Calculated properties

Within DFT-HSE06, ZnMnF$_{5}$ (P2$_{1}$/c, No. 14) is found to have a largest unsigned sphere-projected magnetic moment among manganese sites of 3.25 μ_B.
Within DFT-r2SCAN, Mg$_{2}$Ni$_{3}$Ge (R$\bar{3}$m, No. 166) is found to have an imaginary part of the interband dielectric function at 3 eV of 9.5 and an imaginary part of the interband dielectric function at 5 eV of 7.6.